First-principles data

amorphous Ga-Zn oxide (Ga:Zn = 1:5), Zn atom (bonded to 3 O; to 4 O without the defect; 3.59 Å from the defect) at interstitial H (charge -1; as H on metal; nearest metals Zn at 1.6 Å, Zn at 1.7 Å, Zn at 3.1 Å, Zn at 3.5 Å and Ga at 3.5 Å) | r2SCAN meta-GGA (remark: not checked against measurements; a learned potential made the glass; usually not the lowest form at this charge; includes a lasting rearrangement of the glass; without the cell's charged background, about 0.2 eV higher per unit of positive charge; with the core hole its sign may differ) | initial-state chemical shift of the Zn 1s binding energy from its mean in the defect-free film 0.56 eV | initial-state Zn 1s core-level binding energy shift relative to the same atom in the defect-free structure 0.62 eV
amorphous Ga-Zn oxide (Ga:Zn = 1:2), Zn atom (bonded to 4 O; 3.76 Å from the defect) at an O vacancy (charge +2; the missing O was bonded to 1 Ga and 3 Zn; nearest metals Zn at 2.1 Å, Zn at 2.3 Å, Zn at 2.5 Å, Ga at 3.1 Å and Zn at 3.3 Å) | r2SCAN meta-GGA (remark: not checked against measurements; a learned potential made the glass; includes a lasting rearrangement of the glass; without the cell's charged background, about 0.2 eV higher per unit of positive charge; with the core hole its sign may differ) | initial-state chemical shift of the Zn 1s binding energy from its mean in the defect-free film -0.22 eV | initial-state Zn 1s core-level binding energy shift relative to the same atom in the defect-free structure 0.20 eV
amorphous mixed oxide of indium, gallium and zinc in the atomic proportions 2:1:2, Zn atom (neighbours O at 1.94, 1.98, 2.04 and 2.18 Å; nearest metal In at 3.04 Å; 2.11 Å from the defect) at an O vacancy (charge +2; the missing O was bonded to 2 In, 1 Ga and 1 Zn; nearest metals Ga at 1.6 Å, Zn at 2.1 Å, In at 2.6 Å, In at 2.8 Å and Zn at 3.4 Å) | r2SCAN meta-GGA (remark: not checked against measurements; a learned potential made the glass; without the cell's charged background, about 0.2 eV higher per unit of positive charge; with the core hole its sign may differ) | initial-state chemical shift of the Zn 1s binding energy from its mean in the defect-free film 0.46 eV | initial-state Zn 1s core-level binding energy shift relative to the same atom in the defect-free structure 0.68 eV
amorphous mixed oxide of indium, gallium and zinc in the atomic proportions 2:1:1, Zn atom (bonded to 4 O and 1 H; to 5 O without the defect; 1.92 Å from the defect) at an O vacancy holding one H (charge +1; as H on metal; the missing O was bonded to 3 In and 1 Zn; nearest metals In at 2.0 Å, Zn at 2.0 Å, In at 2.3 Å, In at 2.4 Å and Ga at 3.2 Å) | r2SCAN meta-GGA (remark: not checked against measurements; a learned potential made the glass; without the cell's charged background, about 0.2 eV higher per unit of positive charge; with the core hole its sign may differ) | initial-state chemical shift of the Zn 1s binding energy from its mean in the defect-free film 0.24 eV | initial-state Zn 1s core-level binding energy shift relative to the same atom in the defect-free structure 0.66 eV